cubic Cu3TaS4(110)/cubic BP(110) was studied in r2SCAN+rVV10 with HSE06 band edges, where its valence offset (film less substrate) equals -0.50 eV and its conduction offset (film less substrate) equals 0.39 eV.